Calculated properties

Q: What does r²SCAN give for an ordered substitutional alloy with Sn occupying 1/8 of the In sites in indium phosphide [F-43m, #216] (F-43m In7SnP8 cell, zero net charge, [111] tensile loading, transverse and shear stresses relaxed)?
A: The distance between the In-P neighbours that the load stretches most (at 0% tensile strain) is 2.571 Å, the distance between the In-P neighbours that the load stretches most (at 1% tensile strain) is 2.582 Å, the distance between the In-P neighbours that the load stretches most (at 2.5% tensile strain) is 2.602 Å, the distance between the In-P neighbours that the load stretches most (at 5% tensile strain) is 2.642 Å, the distance between the In-P neighbours that the load stretches most (at 7.5% tensile strain) is 2.690 Å and the distance between the In-P neighbours that the load stretches most (at 10% tensile strain) is 2.748 Å.